Calculated properties

[PBEsol] MoS2: monolayer MoS2 with 2 O and 2 H added, and 2 S removed, structure fd67cc: net change in energy since the start = -2.20 eV